Calculated properties

compound  space group  system  functional  remark  result
Ag4 Br4 S3 Sr4 Te1  I4mm  -  DFT (r2SCAN)  doubtful: the cell and its end members may not have kept one structure  mixing energy relative to SrAgTeBr and SrAgSBr in the P4/nmm structure 14.64 meV/atom
RaCd2P2  I4/mmm  neutral P vacancy, 25-atom cell  LC-ωPBE  -  calculated widest band gap in the vicinity of the Fermi level 3.043 eV; calculated energy gap between occupied and unoccupied states 0.000 eV
CaSc4Pd5  P4/mmm  (110) surface, 9.4 Å film  r2SCAN+D3(BJ)-ATM  -  density of electronic states g(E) within roughly 0.2 eV on either side of the Fermi level 0.590 states/eV per atom
silver antimony telluride  P-3m1  neutral Ag_{Sb} center (site 1 of 2), supercell of 36 atoms  DFT (r2SCAN)  -  density of electronic states g(E) within roughly 0.4 eV on either side of the Fermi level 0.428 states/eV per atom
HfGeO4  P-421m  -  MACE-MPA-0 (machine-learned potential)  without LO-TO splitting  top zone-centre optical mode 780 cm-1
MgCu2GeTe4  I-42m  Ag substituting for Cu, 1 in 10  DFT (r2SCAN)  -  cell parameter a 6.191 Å; lattice parameter c 12.01 Å; average distance from the dopant site to its 4 nearest neighbors 2.756 Å; per-atom volume change ΔV/V_0 1.156 %
Ag1 Cu5  P4/mmm  -  EAM (force field)  without LO-TO splitting  top zone-centre optical mode 253 cm-1
Pd9 V2 Y1  P4/mmm  neutral Vac_{Pd} center (site 1 of 4), supercell of 24 atoms  PBEsol+DMFT  -  max. long-lived d moment (PM state) 1.621 Bohr magnetons; largest instantaneous d-shell moment m_inst 2.395 Bohr magnetons